Calculated properties

PBEsol on HSE06 geometries gives the point defect $\mathrm{Mn_{Al}}$ in sapphire (Al$_{2}$O$_{3}$) (charge +1, spin 3/2, about C3 symmetry, nucleus: O with 1 Mn at 1.87 Å and 3 Al at 1.88 to 2.02 Å, 1.87 Å from the atom with the most spin, mean of 3 alike) an isotropic ¹⁷O hyperfine coupling a of 0.06 MHz, an axial ¹⁷O hyperfine coupling b (A∥ = a + 2b) of 3.39 MHz, a quadrupole coupling eQVzz/h of ¹⁷O of -3.50 MHz and a net spin on the atom (in its Voronoi cell) of 0.063 electrons.
PBEsol ΔSCF on r²SCAN+rVV10 geometries gives a surface Ga atom (bonded to 4 O, and to O of the adsorbate; 1.1 Å below the adsorbate-free surface's top heavy atom) beside the adsorbed product of the step O-MoF5* + H2O → O-MoF4(OH)* + HF (earlier: MoF6 binds at O-H and loses F as HF) on a-InGaZnO$_{4}$ (6.9 OH/nm²) (adsorbed at a surface density of 0.86 × 10¹⁴ per cm²) (remark: its lab check passed, but had no case like this; one small patch, and a learned potential made the glass; the surface is metastable, as it has a lower form; its calibration, in a metal, may not carry over; the product may have lower forms) a core-level Ga 2p3/2 binding energy (from the vacuum level of the adsorbate-free surface, calibrated to one measured line) of 1122.00 eV.
r2SCAN meta-GGA gives a silicon dangling bond backed by two Si and one Ge near the interface of SiO$_{2}$ on Si$_{0.5}$Ge$_{0.5}$(001) biaxially strained to Si (0.8 Å into the Si0.5Ge0.5 from interface 2, total charge 0, reaction: Si-H + H2O → Si-OH + H2) (remark: one path at one site in one model; not checked against measurements) a forward barrier of 1.21 eV, a reverse barrier of 1.38 eV and a reaction energy (final less initial state) of -0.17 eV.
r²SCAN on HSE06 geometries predicts that the $\mathrm{Co_{i}}$-$\mathrm{Sn_{Si}}$ associate in diamond cubic Si (Fd$\bar{3}$m, No. 227) (charge state +1, spin S = 1, roughly C2v local symmetry) has a net spin on all the Co atoms of 1.64 electrons, a net spin on all the Si atoms of 0.37 electrons and a net spin on all the Sn atoms of -0.01 electrons.